r2SCAN+rVV10 gives a cubic GaN (110) slab model (rock salt, Fm-3m, 16 cation layers, no substrate) (without adsorbed species) (remark: not checked against measurements) a surface stress along the cell's 2.98 Å edge (positive if tensile) of -20.66 N/m, a surface stress perpendicular to the cell's 2.98 Å edge (positive if tensile) of -11.88 N/m and a magnitude of the shear surface stress along the cell's 2.98 Å edge of 2.23 N/m.